the reaction CH3NC(CH3)(O)NCH3* → Me-amd* + O* on Ru(0001), Me-amd: N,N'-dimethylacetamidinate by harmonic transition-state theory on r2SCAN+rVV10//rev-vdW-DF2 (remark: the same calculation in rev-vdW-DF2 missed its lab check on barriers) → log10 k_f(200 °C) in s⁻¹ 8.7, log10 k_f(300 °C) in s⁻¹ 9.5, log10 k_f(400 °C) in s⁻¹ 10.1, base-10 logarithm of the per-site reverse rate constant in s⁻¹ at 300 °C and unit coverages -3.6